| crystal | symmetry | case | method | transition level ε(+1/0) measured from the VBM [eV] | transition level ε(+1/0) measured down from the CBM [eV] |
|---|---|---|---|---|---|
| Al4C2SeS | I-4 | nitrogen dopant on a carbon site, site 2a: 0 0 0 | r2SCAN with HSE06 band edges | 2.24 | 0.04 |